formula & system & functional & ²⁷Al quadrupolar coupling constant [MHz] & net spin within the atom's Voronoi cell [electrons] \\
\hline
AlN & Mg substitutional on Al neighboring a Zn substitutional on Al, charge 0, spin 1, about Cs symmetry, nucleus: Al with 4 N at 1.88 to 1.89 Å, 1.88 Å from the atom with the most spin, mean of 2 alike & r²SCAN on HSE06 geometries & 2.58 & -0.002 \\